Within DFT (r2SCAN), TiN (titanium nitride) [Fm3̄m] ([111] tensile test under a steady hydrostatic tensile preload of 2 GPa, otherwise free to deform, stress and strain zeroed after preloading) is found to have a lowest phonon frequency (over a small supercell's wavevectors without the translations, negative if imaginary, at 10% tensile strain) of 2.76 THz and a lowest phonon frequency (over a small supercell's wavevectors without the translations, negative if imaginary, at 12.5% tensile strain) of 1.79 THz.